Computed values

## the Mo vacancy on Si-terminated C11b MoSi2(112), top atoms shifted to the lowest form found in the cut's own cell
r2SCAN + transition-state theory with r2SCAN vibrations results
remark: this method missed its lab check on pure metals' adatoms; its lowest form is Si vacancy plus Mo vacancy plus Si adatom; a lower path may exist; a lower form of the defect may exist; may depend on the cell's size; uses lower magnetic states in which it wasn't relaxed; this form of the face wouldn't be stable in equilibrium
base-10 logarithm of the defect diffusion coefficient (cm²/s) across [11-1] at 300 °C: -37.9

## WSi<sub>2</sub> in #139, W–vacancy pair on the Si sublattice
RPBE + transition-state theory with r2SCAN vibrations results
remark: the same calculation in r2SCAN missed its lab check on diffusion in compounds; uses lower magnetic states in which it wasn't relaxed
lg D of the defect itself, ⊥ c, 300 °C, D in cm² s⁻¹: -12.5

## Si adatom on Ni/Si-terminated δ-Ni2Si(001), bulk-terminated, minimum-surface-energy termination
RPBE + transition-state theory with r2SCAN vibrations results
remark: the same calculation in r2SCAN missed its lab check on pure metals' adatoms; its lowest form is Ni vacancy plus Si adatom plus Ni adatom; this ideal face wouldn't be stable in equilibrium
base-10 logarithm of the defect diffusion coefficient (cm²/s) across [010] at 300 °C: -7.8
log10 of the surface mass-transport diffusivity δD (cm³/s) at 100 °C across [010], stoichiometric crystal: -28.5
log10 of the surface mass-transport diffusivity δD (cm³/s) at 300 °C across [010], stoichiometric crystal: -21.8
log10 of the surface mass-transport diffusivity δD (cm³/s) at 400 °C across [010], stoichiometric crystal: -20.0